First-principles data

## Bi1 N2 Th2 (I4/mmm, No. 139)
DFT-PBEsol results
E_f: -1.57 eV/atom